Computed values

Cu3Au-type Ni₃In
functional: DFT (r2SCAN)
rigidity modulus: 77 GPa
E: 201 GPa

In₅P₃S₃ in Cm, temperature: 900, bands: hse06, carriers: electrons, doping: 19
functional: strained cells' levels (r²SCAN, without spin-orbit coupling)
conduction-band deformation potential: 4.1 eV

tetragonal GeO₂
functional: DD-RSH-CAM with spin-orbit coupling
theoretical lowest direct band-to-band transition energy minus band gap in DD-RSH-CAM: 0.00 eV

TmAgTe₂(101̄1) surface in P3̄m1
functional: r²SCAN+rVV10
remark: may be polar
surface energy γ: 0.63 J m⁻²

AgGaTe2 in I-42d
functional: r²SCAN+rVV10
r2SCAN-BTE phonon thermal conductivity at 300 K, maximised over all directions: 1.54 W/mK

Sr₄TiN₄ in P1̄
functional: r²SCAN+rVV10
rigidity modulus: 35 GPa
E: 92 GPa

VNi₂P₃ in Pmc2₁
functional: DFT (r2SCAN)
cell volume per atom: 12.2 Å^3/atom

B2 FeCo in Pm3̄m
functional: r²SCAN, from the optical spectrum
Drude plasma frequency: 7.13 eV

Fe₄Ge₃As in Pm
functional: DFT (r2SCAN)
cell volume per atom: 13.8 Å^3/atom

K₂TiF₆ in P3̄m1
functional: r²SCAN+U+rVV10, without spin-orbit coupling, averaged at 300 K, over all directions
avg. mh*: 9.74 m_e

BaMgF₄ in Cmc2₁
functional: DFT (r2SCAN)
crystal density: 4.54 g/cm^3
formation energy ΔEcp relative to the most competing phases: 4 meV/atom
cohesive energy (E_coh): 5.23 eV atom⁻¹
observed: density = 4.5 g/cm³

Cd₃Te₂S in Cmc2₁
functional: r²SCAN+rVV10
crystal density: 5.56 g/cm^3
formation energy ΔEcp relative to the most competing phases: 14 meV/atom
cohesive energy (E_coh): 2.60 eV atom⁻¹

Ca₃Ni₂Sn₇ in Cmmm
functional: r²SCAN+rVV10, for the best-conducting or the mean polarisation
remark: above a zero of ε1 at 2.21 eV that is too damped to count
lowest plasmon excitation energy (polarization-averaged or polarized along the best-conducting direction): 13.43 eV

KAg₃TeSe in P1̄, wavelength: 780, thickness: 2000, diameter: 20, bias: 3, gap: HSE06, bands: semilocal
functional: a photodiode's simulation (drift-diffusion, with HSE06's gap and AMSET on r²SCAN's bands)
photodiode 3 dB bandwidth: 3.92 GHz
QE (λ = 780 nm): 100 %
bandwidth-efficiency product (BEP): 3.92 GHz
photocurrent density at saturation: 310.8 A/cm²

Ag₂GeTe₃ in Cmc2₁
functional: HSE06+D3
magnetic moment: 0.00 μB/atom

TmZnAsO(102) surface in P4/nmm
functional: DFT (r2SCAN)
surface energy γ: 0.76 J m⁻²